DFT results

Crystal, Case, Method, Remark, Core-level Si 2p binding-energy shift (relative to the mean line inside the Si) [eV]
crystalline Si(001) with a nitrided SiO2 overlayer, "Si atom (bonded to 1 O at 1.65 Å, 1 N at 1.79 Å and 2 Si at 2.35 to 2.37 Å; 0.4 Å into the Si from the interface) in a stack", r2SCAN ΔSCF on HSE06 geometries, atoms' shifts narrowly missed their lab check; one small model of the interface; the frozen core made Si's shifts 12% too large in test molecules, 1.83